PBE0-D3(BJ)/SMD//B3LYP-D4 with 12 explicit outer waters predicts that the 1:1 reaction of aqueous [WO4]²⁻ with dissolved C7H6O3 yielding [WO2(C7H4O3)(OH)2]²⁻ (ligand, in any protonation state: salicylate) (remark: not checked against measurements, and ωB97M-V/SMD's mean absolute error on binding constants is 2.5 log units) has a log10 of the equilibrium constant at 25 °C of 2.0. ωB97M-V/C-PCM//B3LYP-D4 with no outer waters gives the substitution step from [Ge(C2H4NO2)(OH)4]⁻ to [Ge(C2H4NO2)2(OH)3]⁻ in water (C2H5NO2 consumed, H2O released) (ligand, in any protonation state: glycinate) (remark: not checked against measurements, and ωB97M-V/SMD's mean absolute error on binding constants is 9.3 log units) a log10 of the equilibrium constant at 25 °C of 2.4. ωB97M-V/C-PCM//B3LYP-D4 with no outer waters gives the substitution step from [TeO(C2H3O2)(OH)4]⁻ to [TeO(C2H3O2)2(OH)3]⁻ in water (C2H4O2 consumed, H2O released) (ligand, in any protonation state: acetate) (remark: not checked against measurements, and ωB97M-V/SMD's mean absolute error on binding constants is 9.3 log units) a log10 of the equilibrium constant at 25 °C of -2.9. PBE0-D3(BJ)/SMD//B3LYP-D4 with 12 explicit outer waters gives the aqueous equilibrium [Hf(OH)4(H2O)2] + C6H15NO3 ⇌ [Hf(C6H12NO3)(OH)(H2O)2] + 3 H2O (ligand, in any protonation state: triethanolamine) (remark: not checked against measurements, and ωB97M-V/SMD's mean absolute error on binding constants is 2.5 log units) a log10 of the equilibrium constant at 25 °C of 7.8. r2SCAN-D4/SMD//B3LYP-D4 with no outer waters gives the aqueous-phase complexation reaction Zr(OH)4(H2O)2 + C4H4O4 ⇌ Zr(C4H2O4)(OH)2(H2O)2 + 2 H2O (ligand, in any protonation state: maleate) (remark: not checked against measurements, and ωB97M-V/SMD's mean absolute error on binding constants is 9.3 log units) a log10 of the equilibrium constant at 25 °C of 8.8. PBE0-D3(BJ)/SMD//B3LYP-D4 with no outer waters predicts that the aqueous equilibrium [MoO3(HPO4)]²⁻ + H3PO4 + H2O ⇌ [MoO2(HPO4)(H2PO4)(OH)(H2O)]²⁻ (ligand, in any protonation state: phosphate) (remark: not checked against measurements, and ωB97M-V/SMD's mean absolute error on binding constants is 9.3 log units) has a log10 of the equilibrium constant at 25 °C of 3.3. r2SCAN-D4/SMD//B3LYP-D4 with 12 explicit outer waters predicts that the substitution step from [MoO2(C2H2O4)(C2O4)(OH)]⁻ to [MoO2(C2HO4)(C2H2O4)(C2O4)]⁻ in water (C2H2O4 consumed, H2O released) (ligand, in any protonation state: oxalate) (remark: not checked against measurements, and ωB97M-V/SMD's mean absolute error on binding constants is 2.5 log units) has a log10 of the equilibrium constant at 25 °C of -3.4. PBE0-D3(BJ)/SMD//B3LYP-D4 with 12 explicit outer waters gives the aqueous-phase reaction [Zr(OH)2(H2O)6]²⁺ + C4H6O5 → [Zr(C4H4O5)(H2O)5]²⁺ + 3 H2O (ligand, in any protonation state: L-malate) (remark: not checked against measurements, and ωB97M-V/SMD's mean absolute error on binding constants is 2.5 log units) a log10 of the equilibrium constant at 25 °C of 11.3. LC-ωPBE-D3(BJ)/SMD//B3LYP-D4 with no outer waters gives the substitution step from [TeO(OH)2(H2O)] + C6H8O7 to [Te(C6H6O7)(OH)2(H2O)] + H2O in water (ligand, in any protonation state: citrate) (remark: not checked against measurements, and ωB97M-V/SMD's mean absolute error on binding constants is 9.3 log units) a log10 of the equilibrium constant at 25 °C of 5.7. ωB97M-V/SMD//B3LYP-D4 with no outer waters gives the aqueous equilibrium [Hf(OH)4(H2O)2] + C7H6O2 ⇌ [Hf(C7H5O2)(OH)3(H2O)2] + H2O (ligand, in any protonation state: benzoate) (remark: not checked against measurements, and ωB97M-V/SMD's mean absolute error on binding constants is 9.3 log units) a log10 of the equilibrium constant at 25 °C of 4.5 and a standard Gibbs energy of reaction at 25 °C of -25.9 kJ/mol. PBE0-D3(BJ)/SMD//B3LYP-D4 with no outer waters predicts that the 1:1 reaction of aqueous [WO4]²⁻ with dissolved C2H6O2 yielding [WO3(C2H4O2)(H2O)]²⁻ (ligand, in any protonation state: ethylene glycol) (remark: not checked against measurements, and ωB97M-V/SMD's mean absolute error on binding constants is 9.3 log units) has a log10 of the equilibrium constant at 25 °C of -7.5. ωB97M-V/C-PCM//B3LYP-D4 with no outer waters gives the aqueous-phase complexation reaction Hf(OH)4(H2O)2 + C6H13NO4 ⇌ Hf(C6H10NO4)(OH)(H2O)2 + 3 H2O (ligand, in any protonation state: bicinate) (remark: not checked against measurements, and ωB97M-V/SMD's mean absolute error on binding constants is 9.3 log units) a log10 of the equilibrium constant at 25 °C of 11.2. ωB97M-V/SMD//B3LYP-D4 with 12 explicit outer waters plus a DLPNO-CCSD(T) correction found without them gives the aqueous equilibrium [Pt(OH)4(H2O)2] + C3H4N2 ⇌ [Pt(C3H4N2)(OH)4(H2O)] + H2O (ligand, in any protonation state: imidazole) (remark: not checked against measurements, and ωB97M-V/SMD's mean absolute error on binding constants is 2.5 log units) a log10 of the equilibrium constant at 25 °C of 11.6. ωB97M-V/SMD//B3LYP-D4 with 12 explicit outer waters predicts that the reaction [Hf(OH)6]²⁻ + C2H5NO2 ⇌ [Hf(C2H3NO2)(OH)4]²⁻ + 2 H2O in aqueous solution (ligand, in any protonation state: acetohydroxamate) (remark: not checked against measurements, and ωB97M-V/SMD's mean absolute error on binding constants is 2.5 log units; a structure keeps a stray imaginary mode) has a log10 of the equilibrium constant at 25 °C of 5.1 and a standard Gibbs energy of reaction at 25 °C of -29.0 kJ/mol. ωB97M-V/C-PCM//B3LYP-D4 with no outer waters predicts that the aqueous-phase complexation reaction RuO(OH)4 + C4H6O6 ⇌ RuO2(C4H4O6)(H2O) + 2 H2O (ligand, in any protonation state: L-tartrate) (remark: not checked against measurements, and ωB97M-V/SMD's mean absolute error on binding constants is 9.3 log units) has a log10 of the equilibrium constant at 25 °C of -2.0. r2SCAN-D4/SMD//B3LYP-D4 with 12 explicit outer waters predicts that the substitution step from [WO(OH)3(H2O)2] + H4SiO4 to [WO(H3SiO4)(OH)2(H2O)2] + H2O in water (ligand, in any protonation state: silicate) (remark: not checked against measurements, and ωB97M-V/SMD's mean absolute error on binding constants is 2.5 log units) has a log10 of the equilibrium constant at 25 °C of 0.3.